DFT results

GAM predicts that the (11-20) surface of Cd2Zn2S3Te in R3m (6.1 Å film) has a valence band maximum below the vacuum level of 5.6 eV.

rVV10 predicts that a nanosheet of GeTe in P3m1 (2 layers) (remark: doubtful) has a valence band maximum below the vacuum level of 5.1 eV.

HISS gives a (11-20)-oriented MgPbSSe surface in P-6m2 (8.0 Å film) a valence band maximum below the vacuum level of 5.9 eV.

HISS predicts that a (0 1 0)-oriented BaAg2Te2 surface in Pnma (4.6 Å film) has a valence band maximum below the vacuum level of 5.2 eV.

WC gives a (1 0 0)-oriented BaCaCdSb2 surface in Cmc21 (7.1 Å film) a valence band maximum below the vacuum level of 3.4 eV.

r2SCAN+rVV10 predicts that a (11-20)-oriented BaOsF6 surface in R-3m (11.3 Å film) has a valence band maximum below the vacuum level of 5.4 eV.

rVV10 gives a nanosheet of WMoS3Se in Pmc21 (1 layer) (remark: doubtful) a valence band maximum below the vacuum level of 6.0 eV.

HSE predicts that the (010) surface of HfPdSi in P21/m (3.9 Å film) has a valence band maximum below the vacuum level of 4.7 eV.

r²SCAN predicts that a (11-20)-oriented CsAcTe2 surface in R-3m (7.2 Å film) has a valence band maximum below the vacuum level of 4.0 eV.

r²SCAN gives a (0 1 0)-oriented CdZn4Se4Te surface in Imm2 (4.1 Å film) a valence band maximum below the vacuum level of 5.2 eV.

r2SCAN+rVV10 predicts that a (1 0 0)-oriented Y2NBi surface in P4/nmm (4.5 Å film) has a valence band maximum below the vacuum level of 3.8 eV.

r²SCAN predicts that a (10-10)-oriented LiTl2TiCl6 surface in P-3m1 (5.9 Å film) has a valence band maximum below the vacuum level of 4.7 eV.